DFT results

[r²SCAN+rVV10] SrCu2O4 (I41/a), point defect Ni_Cu, 1 in 8: substitution energy = -0.69 eV
[PET-OMAD-S (machine-learned potential)] PtSbSe (P3m1), point defect Ge_Sb, 1 in 9: substitution energy = 0.48 eV
[WC] Pt3B (P6322), P substituting for B, 1 in 6 (remark: doubtful: it includes the strain energy of another functional's geometry): substitution energy = 0.36 eV
[LDA] LuCuIn (P31m), point defect Zr_Lu, 1 in 9 (remark: doubtful: it includes the strain energy of another functional's geometry): substitution energy = 0.42 eV
[SevenNet-l3i5 (machine-learned potential)] Th3P4-type La3Te4, point defect I_Te, 1 in 16: substitution energy = 0.59 eV
[PET-OMAD-S (machine-learned potential)] Mn5Si3-type Y5Si3, point defect Zr_Y (8-fold site), 1 in 20: substitution energy = 0.09 eV
[HSE06] RhPd3Te6 (R3), point defect Cl_Te (site 2 of 2), 1 in 18: substitution energy = -0.20 eV
[PET-OMat-S (machine-learned potential)] Nb5Te4 (I4/m), Cd substituting for Nb (12-fold site), 1 in 15: substitution energy = 1.88 eV
[PBEsol] ZrNb5N6 (P-6m2), point defect O_N (site 1 of 3), 1 in 24: substitution energy = -1.06 eV
[HSE06] Sn2As2Te5 (P-3m1), point defect I_Te (next to 3 As), 1 in 20 (remark: doubtful: it includes the strain energy of another functional's geometry): substitution energy = 0.44 eV
[PET-OMat-S (machine-learned potential)] Ca3Mg2Cu2As4 (P-3m1), point defect Sc_Ca (9-fold site), 1 in 9: substitution energy = 0.72 eV
[PET-OMAD-S (machine-learned potential)] WN (P63mc), vanadium incorporated on the tungsten sublattice (site 2 of 2), 1 in 16: substitution energy = -1.93 eV
[PBEsol] CaCo2Si2N (I4/mmm), point defect B_N, 1 in 5: substitution energy = 3.37 eV
[PBEsol] SrPd2Ga5 (Immm), point defect Ba_Sr, 1 in 4: substitution energy = -0.04 eV
[SevenNet-l3i5 (machine-learned potential)] pyrite-type SiN2, point defect Cl_N, 1 in 16: substitution energy = 3.64 eV
[LDA] Ca2RuAgO6 (R3), point defect Sr_Ca (site 1 of 2), 1 in 14 (remark: doubtful: it includes the strain energy of another functional's geometry): substitution energy = 0.26 eV